- In₂Ga₄N₅As (No. 143): DFT-r2SCAN calculated largest spacing between adjacent energy levels near the Fermi level 1.119 eV, calculated occupied-unoccupied gap 1.119 eV
- W₂VReS₈ (No. 25): r2SCAN+D3(BJ) calculated largest spacing between adjacent energy levels near the Fermi level 0.563 eV, calculated occupied-unoccupied gap 0.563 eV
- La2YScO6 (Pm): DFT-r2SCAN calculated largest spacing between adjacent energy levels near the Fermi level 4.192 eV, calculated occupied-unoccupied gap 4.192 eV
- Ca4Bi2O (I4/mmm), neutral Ca vacancy (14-fold site), 35-atom cell: rMS-RPBEl calculated largest spacing between adjacent energy levels near the Fermi level 0.926 eV, calculated occupied-unoccupied gap 0.000 eV
- SrBi₂O₄ (No. 12), As substitutional on O (site 3 of 4), 1 out of 16: DD-r2SCANH (remark: doubtful) calculated largest spacing between adjacent energy levels near the Fermi level 1.741 eV
- Sc₃In₃Ga₂N₈ (No. 6): DFT-r2SCAN calculated largest spacing between adjacent energy levels near the Fermi level 1.661 eV, calculated occupied-unoccupied gap 1.661 eV
- VSe₂ (vanadium diselenide), I substitutional on Se in a sheet, doped with 4.17% iodine: DFT-HSE06 (remark: doubtful) calculated largest spacing between adjacent energy levels near the Fermi level 0.516 eV, calculated occupied-unoccupied gap 0.516 eV
- Ba₂SrB₂O₆ (No. 166), Zn substitutional on B, 1 out of 8: MS1 calculated largest spacing between adjacent energy levels near the Fermi level 3.850 eV, calculated occupied-unoccupied gap 0.000 eV
- Ga₃Al₃As₄Sb₂ (No. 156), Pb substitutional on Al (site 3 of 3), 1 out of 12: DFT-HSE06 calculated largest spacing between adjacent energy levels near the Fermi level 0.360 eV, calculated occupied-unoccupied gap 0.000 eV
- Ba2Cu2SSe2 (C2/m), neutral S-on-Se antisite, 28-atom cell: DFT-HSE06 calculated largest spacing between adjacent energy levels near the Fermi level 2.040 eV, calculated occupied-unoccupied gap 2.040 eV
- RhBiS (No. 198): HSE12 calculated largest spacing between adjacent energy levels near the Fermi level 1.114 eV, calculated occupied-unoccupied gap 1.114 eV
- FrAg₂CuSe₂ (No. 12), Ca substitutional on Ag, 1 out of 8: DD-r2SCANH calculated largest spacing between adjacent energy levels near the Fermi level 1.943 eV, total spin moment per cell 1 μB, largest on-site spin moment 0.085 μB
- Pb2STe (P-1), neutral Te-on-Pb antisite (next to 2 S and 4 Te), 32-atom cell: mBEEF calculated largest spacing between adjacent energy levels near the Fermi level 0.489 eV, calculated occupied-unoccupied gap 0.489 eV
- Na3LiCa2N2I2 (Fmmm), Sb substituting for Ca, 1 in 6: DFT-HSE06 calculated largest spacing between adjacent energy levels near the Fermi level 1.179 eV, calculated occupied-unoccupied gap 1.179 eV, total spin moment per cell 1 μB, largest on-site spin moment 0.216 μB
- NaBaGaF6 (P312), neutral H interstitial, 27-atom cell: DFT-HSE06 calculated largest spacing between adjacent energy levels near the Fermi level 5.821 eV, calculated occupied-unoccupied gap 5.821 eV, total spin moment per cell 1 μB
- MgCd₆Te₇ (No. 44): DD-r2SCANH+SOC calculated largest spacing between adjacent energy levels near the Fermi level 1.678 eV, calculated occupied-unoccupied gap 1.678 eV
- NaAgIn₂Te₄ (No. 121): r2SCAN+rVV10 calculated largest spacing between adjacent energy levels near the Fermi level 0.674 eV, calculated occupied-unoccupied gap 0.674 eV
- Cu2HgGeS3Se (Cm), Te substituting for Se, 1 in 4: B1WC calculated largest spacing between adjacent energy levels near the Fermi level 0.950 eV, calculated occupied-unoccupied gap 0.950 eV
- pyrite-type GeN2 (Pa-3), Ni substituting for N, 1 in 16: HISS calculated largest spacing between adjacent energy levels near the Fermi level 2.430 eV, calculated occupied-unoccupied gap 2.430 eV, total spin moment per cell 1 μB, largest on-site spin moment 0.552 μB
- CdSb₂Se₄ (No. 12): r2SCAN+D3(BJ) calculated largest spacing between adjacent energy levels near the Fermi level 0.743 eV, calculated occupied-unoccupied gap 0.743 eV
- rhombohedral perovskite potassium niobate, vanadium substitutional on Nb, doped with 25% vanadium: PBE0 calculated largest spacing between adjacent energy levels near the Fermi level 4.610 eV, calculated occupied-unoccupied gap 4.610 eV
- BaCoP₂O₇ (No. 2), N substitutional on O (site 2 of 7), doped with 7.14% nitrogen: DFT-HSE06 calculated largest spacing between adjacent energy levels near the Fermi level 2.657 eV, total spin moment per cell 7 μB, largest on-site spin moment 2.894 μB
- reidite (zirconium silicate): GW (G0W0@r2SCAN) calculated largest spacing between adjacent energy levels near the Fermi level 6.292 eV, calculated occupied-unoccupied gap 6.292 eV; vs observed: ZrSiO4 (amorphous): band gap 6.0 eV
- černýite (copper cadmium tin sulfide), Mn substitutional on Cu, 1 out of 8: DFT-HSE06 (remark: doubtful: the moment doesn't fit the electron count, so bands are partly filled on this k-mesh) calculated largest spacing between adjacent energy levels near the Fermi level 0.873 eV, calculated occupied-unoccupied gap 0.000 eV, total spin moment per cell 4.75 μB, largest on-site spin moment 4.430 μB; vs observed: undoped Cu2CdSnS4 (I-42m): band gap 1.37 eV